Q: What does r2SCAN+rVV10 give for Tl₃CrSb₂Se₆ [C2/m, monoclinic]?
A: The magnitude of e²qQ/h at the Sb site is 17.4 MHz and the highest ν_NQR(Sb) is 5.18 MHz.

Q: What does r²SCAN give for Hf₈ON₂ [C2/m, monoclinic]?
A: The magnitude of e²qQ/h at the N site is 1.34 MHz and the highest ν_NQR(N) is 1.14 MHz.

Task: estimate the r²SCAN result for SrPdPtSn₂ [P4/nmm, tetragonal].
Answer: magnitude of e²qQ/h at the Pd site 33.1 MHz and highest ν_NQR(Pd) 9.94 MHz

Q: What does r2SCAN+rVV10 give for ordered Hf₀.₅Zr₀.₅S₂ [C2/m, monoclinic]?
A: The magnitude of e²qQ/h at the Zr site is 2.21 MHz and the highest ν_NQR(Zr) is 0.664 MHz.

Task: estimate the r²SCAN result for ZrTiSbP [P-6m2, hexagonal].
Answer: magnitude of e²qQ/h at the Ti site 7.28 MHz, highest ν_NQR(Ti) 1.56 MHz, main component Vzz of the EFG tensor at P 0.74 ×10²¹ V/m² and (Vxx − Vyy)/Vzz at the P site 0.00

Q: What does r²SCAN give for BaInNpO6 [P-31c]?
A: The magnitude of e²qQ/h at the O site is 1.77 MHz and the highest ν_NQR(O) is 0.478 MHz.

Q: What does r²SCAN give for Y16Mg3Pd4Al [R3m]?
A: The magnitude of e²qQ/h at the Al site is 1.50 MHz and the highest ν_NQR(Al) is 0.449 MHz.

Q: What does r²SCAN give for NbPd₉Ga₂ [P4/mmm, tetragonal]?
A: The magnitude of e²qQ/h at the Ga site is 1.53 MHz and the highest ν_NQR(Ga) is 0.764 MHz.

Task: estimate the r²SCAN result for RuPd3As2 [Ibam].
Answer: magnitude of e²qQ/h at the As site 104 MHz and highest ν_NQR(As) 56.3 MHz

Task: estimate the r²SCAN result for BaCu₃Zn [P2₁/m, monoclinic].
Answer: magnitude of e²qQ/h at the Zn site 16.0 MHz and highest ν_NQR(Zn) 4.56 MHz

Task: estimate the r²SCAN result for Rb₂Pa(IO₃)₆ [R-3, rhombohedral].
Answer: magnitude of e²qQ/h at the I site 959 MHz and highest ν_NQR(I) 280 MHz

Q: What does r²SCAN give for BaMg₂Zn [Cmcm, orthorhombic]?
A: The magnitude of e²qQ/h at the Mg site is 4.92 MHz, the highest ν_NQR(Mg) is 1.43 MHz, the main component Vzz of the EFG tensor at Zn is 3.34 ×10²¹ V/m², the (Vxx − Vyy)/Vzz at the Zn site is 0.24, the magnitude of e²qQ/h at the Zn site is 9.86 MHz and the highest ν_NQR(Zn) is 2.92 MHz.

Task: estimate the r2SCAN+rVV10 result for Sr₈PdZn₂ [C2/m, monoclinic].
Answer: magnitude of e²qQ/h at the Zn site 11.8 MHz and highest ν_NQR(Zn) 3.23 MHz

Q: What does r²SCAN give for NaLi₂AlH₆ [R3, rhombohedral]?
A: The magnitude of e²qQ/h at the Al site is 0.033 MHz and the highest ν_NQR(Al) is 0.010 MHz.

Task: estimate the r²SCAN result for La₅Cu₂Al [I4/mcm, tetragonal].
Answer: magnitude of e²qQ/h at the Al site 0.795 MHz and highest ν_NQR(Al) 0.238 MHz

Q: What does r2SCAN+rVV10 give for Li₂BaGeTeS₃ [Cm, monoclinic]?
A: The magnitude of e²qQ/h at the Ba site is 13.0 MHz, the highest ν_NQR(Ba) is 7.38 MHz, the main component Vzz of the EFG tensor at Ge is 1.72 ×10²¹ V/m², the (Vxx − Vyy)/Vzz at the Ge site is 0.59, the magnitude of e²qQ/h at the Ge site is 8.16 MHz and the highest ν_NQR(Ge) is 1.32 MHz.

Task: estimate the r²SCAN result for K3NbO3S [P21/m].
Answer: magnitude of e²qQ/h at the S site 2.40 MHz and highest ν_NQR(S) 1.31 MHz

Task: estimate the r2SCAN+rVV10 result for K₃AsS₃ [P2₁3, cubic].
Answer: magnitude of e²qQ/h at the S site 28.7 MHz and highest ν_NQR(S) 14.4 MHz

Task: estimate the r²SCAN result for Mn₂Fe₃Ge [I4₁/amd, tetragonal].
Answer: magnitude of e²qQ/h at the Ge site 2.76 MHz and highest ν_NQR(Ge) 0.459 MHz

Task: estimate the r2SCAN+rVV10 result for Cs₂TiTeSe₂ [Cmcm, orthorhombic].
Answer: magnitude of e²qQ/h at the Ti site 15.2 MHz, highest ν_NQR(Ti) 3.14 MHz, main component Vzz of the EFG tensor at Te 4.34 ×10²¹ V/m², (Vxx − Vyy)/Vzz at the Te site 0.34, main component Vzz of the EFG tensor at Se 4.34 ×10²¹ V/m² and (Vxx − Vyy)/Vzz at the Se site 0.94

Task: estimate the r2SCAN+rVV10 result for C₁₁H₈ClN₃O [P-1, triclinic].
Answer: magnitude of e²qQ/h at the Cl site 68.7 MHz and highest ν_NQR(Cl) 34.4 MHz

Q: What does r2SCAN+U give for NaIn₂WF₈ [C2/m, monoclinic]?
A: The magnitude of e²qQ/h at the In site is 304 MHz, the highest ν_NQR(In) is 50.7 MHz, the main component Vzz of the EFG tensor at W is -10.0 ×10²¹ V/m² and the (Vxx − Vyy)/Vzz at the W site is 0.84.

Task: estimate the r2SCAN+rVV10 result for NaBaSbS₃ [P2₁/c, monoclinic].
Answer: magnitude of e²qQ/h at the Ba site 12.2 MHz, highest ν_NQR(Ba) 6.10 MHz, main component Vzz of the EFG tensor at Sb -25.7 ×10²¹ V/m², (Vxx − Vyy)/Vzz at the Sb site 0.17, magnitude of e²qQ/h at the Sb site 338 MHz and highest ν_NQR(Sb) 101 MHz

Q: What does r²SCAN give for NaGaP [C2/m]?
A: The magnitude of e²qQ/h at the Ga site is 24.1 MHz, the highest ν_NQR(Ga) is 13.2 MHz, the main component Vzz of the EFG tensor at P is 1.87 ×10²¹ V/m² and the (Vxx − Vyy)/Vzz at the P site is 0.89.